DFT results

compound, system, method, remark, interaction energy (0.6 Å apart) [eV]
silicon–lead neutral-atom pair in isolation, "lowest potential curve found, separated-atom asymptote set to zero", scalar-relativistic CCSD(T), "not checked against measurements; less sure, as one determinant describes the pair poorly", 959.5